First-principles data

At the GGA-PBEsol level, Ru3Pt (#44) (at the lattice parameters of Ru3Ni) shows a density of states within about 0.2 eV of the Fermi energy of 0.942 states/eV per atom, an average Fermi velocity of 4.351 10⁵ m/s, a Hill shear modulus of 207.2 GPa, a Hill Young's modulus EH of 543.4 GPa, an isotropic Poisson ratio (VRH) of 0.311 and a polycrystalline longitudinal sound velocity of 6.816 km/s. At the GGA-PBEsol level, V7Mn (#139) shows a density of states within about 0.2 eV of the Fermi energy of 1.360 states/eV per atom.